Simulation summary

Bi4TeS5 [C2/m]; r2SCAN+rVV10 (remark: without LO-TO splitting); highest Γ-point phonon frequency 284 cm⁻¹
MgMnV(PO4)2F2 [P-1]; r2SCAN+U; √⟨u²⟩ per Cartesian component for Mg at 298 K 0.082 Å; √⟨u²⟩ per Cartesian component for Mn at 298 K 0.091 Å; √⟨u²⟩ per Cartesian component for V at 298 K 0.070 Å; √⟨u²⟩ per Cartesian component for P at 298 K 0.068 Å; √⟨u²⟩ per Cartesian component for O at 298 K 0.096 Å; √⟨u²⟩ per Cartesian component for F at 298 K 0.095 Å
CaTiTeO6 [P-31c, no. 163], absolute temperature 300 K; DFT-r2SCAN; frequency at 50% cumulative lattice thermal conductivity 70 cm⁻¹; frequency at 90% cumulative lattice thermal conductivity 172 cm⁻¹
LaRhIr [Imma]; PBEsol + spin-orbit coupling; phonon energy at which the cumulative resistivity at 77 K reaches 50% of its total 12 meV